DFT results

orthorhombic Ag$_{2}$SO$_{4}$ (#70) by optB86b-vdW -> lattice parameter along the a axis 5.541 Å, b-axis length 11.119 Å, c-axis lattice parameter 12.514 Å [lab value: a = 5.82 Å (oF56, on the paper's own axes)]